compound; system; functional; remark; principal component of A(¹⁷⁷Hf) with the smallest absolute value [MHz]; intermediate-magnitude principal value of the ¹⁷⁷Hf hyperfine tensor [MHz]; principal component of A(¹⁷⁷Hf) with the largest absolute value [MHz]
baddeleyite-type HfO2; complex of Ca on the Hf site and Ta on the Hf site, charge 0, spin 1/2, about C1 symmetry, nucleus: Hf with 7 O at 2.02 to 2.36 Å, 2.04 Å from the atom with the most spin; HSE06; "this charge is never the stable one; the isotropic part lacks core polarization"; -24.6; -26.2; -28.6